Simulation summary

| Compound | Space group | Method | Result |
|---|---|---|---|
| CuIn<sub>4</sub> | Pm-3m | r²SCAN | orientationally averaged unscreened plasma frequency 7.234 eV; bulk resistivity × MFP, directional mean 10.91 10⁻¹⁶ Ω m² |
| LiCu6In | P-6m2 | GGA-PBEsol | frequency of the lowest Γ-point optical mode (negative values denote imaginary frequencies) 81.62 cm⁻¹; ρ<sub>ph</sub>(300 K) in the ab plane 5.886 μΩ-cm; phonon contribution to the c-axis resistivity at room temperature 4.281 μΩ-cm; λ 0.207; electronic mean free path at room temperature 21.62 nm |